1. C diffusion along the coincidence interface of Rh(111) with bcc Ta(110), matched at 6:5 surface cells, rotated by 19.5°, Ta strained by -0.4% and -2.4%: RPBE (remark: the same calculation in r2SCAN missed its lab check; an idealized interface; the defect probably lies lower away from the interface) energy penalty for interstitial occupancy by C relative to its most stable state there 0.00 eV